Simulation summary

W₂MoN₆ (C222), at 1.5 GPa by optB88-vdW -> average volume per atom 20.7 Å^3/atom
ordered Mg₀.₅Zn₀.₅NaF₃ (Fm-3m) by PBEsol -> effective mass of electrons 0.52 m_e
ordered InP₀.₆Sb₀.₄ (I-4m2) by r2SCAN -> K0 57 GPa
Ag₃CaSi₂ (Cmmm), on the lattice of CaAg3Ga2 by HSE06 -> mean density of states in a window of roughly ±0.2 eV centred on EF 0.276 states/eV per atom
Ba2OsO6 (P-3m1) by r2SCAN -> heat of formation -2.12 eV atom⁻¹
Sc₂H₂IBr₃ (P3m1) by LDA -> lowest zone-center optical phonon frequency (negative if imaginary) 23.25 cm-1
IrNi2InB (P4/mmm) by PBEsol -> average volume per atom 12.5 Å^3/atom
2H-cuprous aluminate, +2% biaxial strain in the (11-20) plane by HSE06 -> computed bandgap 3.24 eV